Calculated properties

scandium gallium carbide (Sc₃GaC) (No. 221) / DFT-r2SCAN / reflectance (450 nm): 57 % / reflectance (550 nm): 47 % / reflectance (633 nm): 44 % / reflectance (650 nm): 43 %
indium(I) fluoride (No. 57) / r2SCAN with spin–orbit coupling / r2SCAN gap with the coupling: 0.70 eV
Li-Ag-Sn compound Li₂AgSn₂ (No. 141) / DFT-r2SCAN / absorption of a small sphere in water (400 to 700 nm): 14 μm²/μm³ / absorption of a small sphere in water (700 to 1350 nm): 10 μm²/μm³
Yb-In compound Yb₂In (No. 62) / DFT-r2SCAN / mean Bader basin volume (Yb): 21.4 Å³ / mean Bader basin volume (In): 44.4 Å³